Computed values

SnZnNa<sub>2</sub>Se<sub>4</sub> (Fmm2); HSE06; energy measured from that of the I-42m ordering with an unlike-pair fraction of 100% 24.31 meV per atom
CdAg<sub>4</sub>Sc<sub>5</sub> (P4/mmm); r2SCAN; cell volume per atom 20 Å3/atom